When a free-standing (101) film of 8 cation layers cut from polar orthorhombic (Pca21) Hf0.5Zr0.5O2 (polar axis c, Hf and Zr in alternate planes, with 1 × (O replaced by 2 F) on each face per 37 Å² cell) is calculated with r2SCAN on r2SCAN+rVV10 geometries (remark: not checked against measurements; includes the effect of the field from its faces' net charge; the bare film is only metastable; it may have no barrier to the lower form; only metastable), the energy change from the bare film (per O replaced by 2 F, taking up HF and giving off H2O, negative if favorable) is -3.292 eV. When an unsupported 8-cation-layer (011) slab cleaved from ferroelectric o-ZrO₂ (Pca21) (polar along c, each face carrying 1 NH in place of 1 O per 38 Å²) is calculated with one-shot HSE06 on r2SCAN+rVV10 orbitals and geometries (remark: not checked against measurements; includes the effect of the field from its faces' net charge; the bare film is only metastable; it may have no barrier to the lower form; only metastable), the energy change from the bare film (per O replaced by NH, taking up NH3 and giving off H2O, negative if favorable) is 1.050 eV.